InAlSe2 (Cc) by PET-OMAD-S (machine-learned potential) => bulk modulus B 24 GPa